Simulation summary

At the PBEsol ΔSCF on r2SCAN+rVV10 geometries level, an O atom (in C4H8O; bonded to C, and to Si of the surface) of reacted butanal (inserted into a surface Si-O bond) on amorphous SiO2 with 4.1 F per nm² (coverage 0.69 per nm²) (remark: its lab check passed, but had no case like this; one small patch, and a learned potential made the glass; the surface is metastable, as it has a lower form; other products may be lower) shows an E_B(O 1s) (adsorbate-free surface E_vac = 0, calibrated to one experimental line) of 538.45 eV and a ΔBE(O 1s) vs. the substrate peak of -0.33 eV.
According to HSE06 ΔSCF on r2SCAN+rVV10 geometries, a surface O atom (bonded to 2 Hf, and to B of the adsorbate; level with the adsorbate-free surface's top heavy atom) beside reacted B2H6 (rearranged) on pristine monoclinic HfO2(-111) (areal coverage of 0.76 per square nanometer) (remark: its lab check passed, but had no case like this; other products may be lower) has an E_B(O 1s) (adsorbate-free surface E_vac = 0, calibrated to one experimental line) of 536.17 eV and a ΔBE(O 1s) vs. the substrate peak of 0.69 eV.